SnGeTe₂ (#6), 119Sn Mössbauer spectroscopy by r2SCAN+rVV10 → isomer shift against CaSnO3 or SnO2 (Sn) 3.41 mm/s, quadrupole splitting (Sn) 0.08 mm/s, field gradient Vzz (Sn) -0.92 ×10²¹ V/m², field gradient's asymmetry (Sn) 0.60
CrMn₆SnN₂ (#123), 119Sn Mössbauer spectroscopy by r2SCAN → isomer shift against CaSnO3 or SnO2 (Sn) 1.75 mm/s, quadrupole splitting (Sn) 0.52 mm/s, field gradient Vzz (Sn) -5.97 ×10²¹ V/m², field gradient's asymmetry (Sn) 0.59